First-principles data

Q: What does scalar-relativistic LDA give for a free pair of neutral carbon and chromium atoms (lowest state found, referenced to the free atoms) (remark: not checked against measurements)?
A: The two-body interaction energy at 0.1 Å separation is 10402.5 eV, the two-body interaction energy at 0.125 Å separation is 7275.9 eV, the two-body interaction energy at 0.15 Å separation is 5332.3 eV, the two-body interaction energy at 0.2 Å separation is 3091.8 eV, the two-body interaction energy at 0.25 Å separation is 1915.0 eV and the two-body interaction energy at 0.3 Å separation is 1254.5 eV.